Simulation summary

Task: estimate the HSE06 + one-dimensional multiphonon theory result for the Cl_N defect in wurtzite AlN (P6_3mc) (total magnetization (μB): 0 for q = +2, 1 for q = +1) (remark: from an extrapolated curve; near or past the s-wave limit, so it only shows fast capture; such values missed their lab check badly, and real capture can be far faster).
Answer: electron capture cross-section σn at room temperature via direct multiphonon emission, defect charge q = +2 before capture 3.1e-12 cm², electron capture cross-section σn at 150 K via direct multiphonon emission, defect charge q = +2 before capture 6.6e-12 cm², electron capture cross-section σn at 450 K via direct multiphonon emission, defect charge q = +2 before capture 1.9e-12 cm², Cn (300 K, direct multiphonon capture, defect charge q = +2 before capture) 6.6e-05 cm³/s and Eσ for electron capture near 300 K, initial charge state q = +2 -0.03 eV

Task: estimate the RPBE//rev-vdW-DF2 result for AlH2I adspecies on the Al termination of NiAl(100) (remark: the same calculation in rev-vdW-DF2 missed its lab check).
Answer: surface binding energy of the adsorbate, Eb (negative if bound) -2.10 eV and energy of formation from Al(s), HI(g) and H2(g) -2.22 eV